{"compound": "trigonal Ba₂Rh", "space_group": "No. 164", "system": "neutral interstitial carbon atom (Cᵢ), 36-site supercell, μ_Ba at the Ba-rich limit", "method": "HSE", "remark": "doubtful: it includes the strain energy of another functional's geometry", "ΔE_f [eV]": 0.51}
{"compound": "tetragonal Ge₄Si₃", "space_group": "No. 119", "system": "neutral silicon vacancy (V(Si)) (site 1 of 3), 70-site supercell, μ_Si at the Si-rich limit", "method": "SevenNet-0 (machine-learned potential)", "ΔE_f [eV]": 1.76}